Calculated properties

Bi<sub>4</sub>Ca<sub>2</sub>Ga [I4/mmm, tetragonal], neutral Ca-on-Bi antisite defect (Ca<sub>Bi</sub>), supercell size: 28 atoms, reference: pure elements / HSE (remark: doubtful: it includes the strain energy of another functional's geometry) / E<sub>form</sub> -0.23 eV
AgCdLaP<sub>2</sub> [P3m1, trigonal], neutral Cd-on-P antisite defect (Cd<sub>P</sub>) (next to 1 Ag, 3 Cd and 3 La), supercell size: 30 atoms, reference: pure elements / BLYP+D3 / E<sub>form</sub> 2.52 eV
Ir<sub>9</sub>NiW<sub>2</sub> [P4/mmm, tetragonal], neutral W-site vacancy (V<sub>W</sub>), supercell size: 48 atoms, reference: pure elements / r²SCAN / E<sub>form</sub> 3.18 eV
MgLa2Sn8 [P4/mmm], neutral H interstitial, 33-atom cell, from the pure elements / HSE (remark: doubtful: it includes the strain energy of another functional's geometry) / E<sub>form</sub> 0.52 eV
MgCuPI [Pmm2], neutral Cu-on-P antisite, 32-atom cell, from the pure elements / PET-MAD-S 1.6 (machine-learned potential) / E<sub>form</sub> 1.57 eV
AlAs<sub>2</sub>In<sub>2</sub>P [P3m1, trigonal], neutral In-site vacancy (V<sub>In</sub>) (site 3 of 4), supercell size: 48 atoms, reference: pure elements / GGA-PBEsol (remark: doubtful) / E<sub>form</sub> 2.80 eV
S<sub>3</sub>Se<sub>3</sub>Te<sub>2</sub>Zn<sub>8</sub> [P3m1, trigonal], neutral Se-on-Te antisite defect (Se<sub>Te</sub>) (site 1 of 2), supercell size: 48 atoms, reference: pure elements / HSE (remark: doubtful: it includes the strain energy of another functional's geometry) / E<sub>form</sub> -0.87 eV
W3MoS6Se2 [P-6m2], neutral S vacancy (site 3 of 3), 36-atom cell, from the pure elements / DFT-LDA (remark: doubtful: it includes the strain energy of another functional's geometry) / E<sub>form</sub> 3.72 eV
HgS<sub>3</sub>TeZn<sub>3</sub> [R3m, rhombohedral], neutral S-site vacancy (V<sub>S</sub>) (site 1 of 3), supercell size: 32 atoms, reference: pure elements / PET-OMat-S (machine-learned potential) (remark: doubtful: the cell isn't fully relaxed) / E<sub>form</sub> 1.64 eV
Zr2Cu2P3 [P-1], neutral P interstitial, 28-atom cell, from the pure elements / HSE (remark: doubtful: it includes the strain energy of another functional's geometry) / E<sub>form</sub> 2.49 eV
HfPtSe<sub>6</sub>Sn, neutral Hf-on-Sn antisite defect (Hf<sub>Sn</sub>) in a sheet, supercell size: 36 atoms, reference: pure elements / SevenNet-l3i5 (machine-learned potential) / E<sub>form</sub> -2.84 eV
Au<sub>4</sub>Pd<sub>3</sub>Y [C2/m, monoclinic], neutral Y self-interstitial (Y<sub>i</sub>), supercell size: 32 atoms, reference: pure elements / GGA-PBEsol (remark: doubtful: a label or description may not fit the structure that was computed) / E<sub>form</sub> -0.66 eV